Calculated properties

- Ra2LaBiO6 (R-3): HSE06 calculated smallest direct gap 3.706 eV
- TiCoSi (P4/nmm), at a pressure of 10 GPa: HSE06 volume 12.4 Å³ per atom